* Zr3Co4Ge2Si2 [Immm, no. 71]: r²SCAN shortest Co–Si distance 2.35 angstrom, shortest Co–Ge distance 2.41 angstrom, shortest Zr–Ge distance 2.72 angstrom, shortest Zr–Si distance 2.76 angstrom
* SrTcF6 [R-3m, no. 166]: r²SCAN theoretical E_g (direct) 4.13 eV